Calculated properties

* Ruddlesden-Popper-type Ca5Sn4O13, stress-free, space group Cmc21, the ideal Ruddlesden-Popper cell's axes a ≤ b: PBEsol on r2SCAN+rVV10 geometries (remark: not checked against measurements) mean Ca Born charge Z* parallel to a 2.42 e, average Z*bb(Ca) 2.42 e, mean Born effective charge Z*cc of Ca 2.44 e, mean Sn Born charge Z* parallel to a 4.23 e, average Z*bb(Sn) 4.23 e, mean Born effective charge Z*cc of Sn 3.97 e